{"formula": "Ca2GaGe3", "sg": "Fmmm", "xc": "r2SCAN", "resistivity times mean free path along worst axis [×10⁻¹⁶ Ω m²]": 40.4}
{"formula": "AgNiTe₂", "sg": "#166", "xc": "r2SCAN", "resistivity times mean free path along worst axis [×10⁻¹⁶ Ω m²]": 17.4, "spin polarisation of current [%]": 39}
{"formula": "Ba2Pt3AuSb4", "sg": "P-4m2", "xc": "r2SCAN+rVV10", "resistivity times mean free path along worst axis [×10⁻¹⁶ Ω m²]": 43.2}
{"formula": "La3Pd3Ge", "sg": "Imm2", "xc": "r2SCAN", "resistivity times mean free path along worst axis [×10⁻¹⁶ Ω m²]": 39.7}
{"formula": "SrCu₂Ga₃", "sg": "#191", "xc": "r2SCAN", "resistivity times mean free path along worst axis [×10⁻¹⁶ Ω m²]": 13.3}
{"formula": "Zr₄InGeC₂", "sg": "#187", "xc": "r2SCAN", "resistivity times mean free path along worst axis [×10⁻¹⁶ Ω m²]": 30.7}
{"formula": "Y₃RuSi₂", "sg": "#62", "xc": "r2SCAN", "resistivity times mean free path along worst axis [×10⁻¹⁶ Ω m²]": 102}
{"formula": "Fe₂Co₃Pt₄", "sg": "#12", "xc": "r2SCAN", "resistivity times mean free path along worst axis [×10⁻¹⁶ Ω m²]": 15.7, "spin polarisation of current [%]": 61}
{"formula": "Y₄NCl₆", "sg": "#55", "xc": "r2SCAN+rVV10", "resistivity times mean free path along worst axis [×10⁻¹⁶ Ω m²]": 443, "spin polarisation of current [%]": 18}
{"formula": "ScTi₄N₅", "sg": "#71", "xc": "r2SCAN", "resistivity times mean free path along worst axis [×10⁻¹⁶ Ω m²]": 12.0}
{"formula": "Mg₂ZrZn₃", "sg": "#123", "xc": "r2SCAN", "resistivity times mean free path along worst axis [×10⁻¹⁶ Ω m²]": 24.8}
{"formula": "Ti₂Nb₄Ge₅", "sg": "#72", "xc": "r2SCAN", "resistivity times mean free path along worst axis [×10⁻¹⁶ Ω m²]": 36.7}
{"formula": "Nb3V2Rh", "sg": "Cmmm", "xc": "r2SCAN", "resistivity times mean free path along worst axis [×10⁻¹⁶ Ω m²]": 17.3}
{"formula": "V₃Mo₃Al₂", "sg": "#155", "xc": "r2SCAN", "resistivity times mean free path along worst axis [×10⁻¹⁶ Ω m²]": 21.9, "spin polarisation of current [%]": -39}
{"formula": "Ca₃AuIn₂", "sg": "#123", "xc": "r2SCAN", "resistivity times mean free path along worst axis [×10⁻¹⁶ Ω m²]": 12.8}
{"formula": "TaNb₄In", "sg": "#12", "xc": "r2SCAN", "resistivity times mean free path along worst axis [×10⁻¹⁶ Ω m²]": 19.4}
{"formula": "MgMnB4", "sg": "P6/mmm", "xc": "r2SCAN", "resistivity times mean free path along worst axis [×10⁻¹⁶ Ω m²]": 77.7}
{"formula": "La2Ni3AuAs4", "sg": "P-4m2", "xc": "r2SCAN", "resistivity times mean free path along worst axis [×10⁻¹⁶ Ω m²]": 30.9}
{"formula": "BaZn3Sn3", "sg": "R-3m", "xc": "r2SCAN", "resistivity times mean free path along worst axis [×10⁻¹⁶ Ω m²]": 85.5}
{"formula": "CaY4Cu5", "sg": "P4/mmm", "xc": "r2SCAN", "resistivity times mean free path along worst axis [×10⁻¹⁶ Ω m²]": 22.2}
{"formula": "Ca₅Rh₁₉P₁₂", "sg": "#189", "xc": "r2SCAN", "resistivity times mean free path along worst axis [×10⁻¹⁶ Ω m²]": 73.6}
{"formula": "Pd₄PtAu", "sg": "#123", "xc": "r2SCAN", "resistivity times mean free path along worst axis [×10⁻¹⁶ Ω m²]": 11.4, "spin polarisation of current [%]": 12}
{"formula": "LaMg2Sb2", "sg": "P-3m1", "xc": "r2SCAN+rVV10", "resistivity times mean free path along worst axis [×10⁻¹⁶ Ω m²]": 247}
{"formula": "Hf₂CAs", "sg": "#160", "xc": "r2SCAN", "resistivity times mean free path along worst axis [×10⁻¹⁶ Ω m²]": 23.4}